Calculated properties

Crystal, Space group, Case, Method, Remark, ΔE_sub [eV]
Zn4S3Se, "P63mc, hexagonal", "As_Se, 1 of 6 replaced", LDA, doubtful: it includes the strain energy of another functional's geometry, 1.93
Ga7InP5As3, "Pm, monoclinic", "N_P (site 1 of 5), 1 of 10 replaced", r2SCAN+SOC, doubtful: it includes the strain energy of another functional's geometry, 1.64